First-principles data

With r²SCAN molecular dynamics, we obtain for a recoiling C atom in SiC (space group P63mc) (4H polytype, on one of the polytype's inequivalent sites, bonded to 4 Si, 192-atom cell at 0 K, kicked about 3° off [0001], 68° from pointing at a bonded neighbour, on a line that passes 0.2 Å from the Si atom 3.1 Å ahead) (remark: not checked against measurements) a displacement threshold energy Ed for creating a stable defect of any kind of 93.0 eV and a minimum recoil energy to create a vacancy–interstitial pair of either the recoiling atom or another atom of 93.0 eV. With r²SCAN molecular dynamics, we obtain for a lattice Se atom given an initial recoil energy in Se₂W (2H polytype, bonded to 3 W, 150-atom supercell at 0 K, r2SCAN+rVV10 lattice, recoil along [-1 0.24 0.76 0.03], 38° off a bond direction, passing 1.0 Å from the Se atom 3.1 Å ahead) (remark: not checked against measurements) a displacement threshold energy Ed for creating a stable defect of any kind of 26.0 eV and a minimum recoil energy to create a vacancy–interstitial pair of either the recoiling atom or another atom of 26.0 eV. Calculations on a lattice B atom given an initial recoil energy in BN (space group F4̄3m) ([-1 0.15 0.55] recoil in a 184-atom cell at 0 K, 4-fold N coordination, launched 46° from the vector to a bonded neighbour, initial line of flight passing 0.7 Å from the N atom 2.9 Å ahead) with r²SCAN molecular dynamics (remark: not checked against measurements) yield a displacement threshold energy Ed for creating a stable defect of any kind of 93.0 eV and a minimum recoil energy to create a vacancy–interstitial pair of either the recoiling atom or another atom of 93.0 eV. With r²SCAN molecular dynamics, we obtain for a recoiling F atom in AlF3 (α-AlF3 structure, bonded to 2 Al, 176-atom cell at 0 K, kicked about 3° off [-1010], 78° from pointing at a bonded neighbour, on a line that passes 0.2 Å from the F atom 3.4 Å ahead) (remark: not checked against measurements) a displacement threshold energy Ed for creating a stable defect of any kind of 19.7 eV and a minimum recoil energy to create a vacancy–interstitial pair of either the recoiling atom or another atom of 19.7 eV.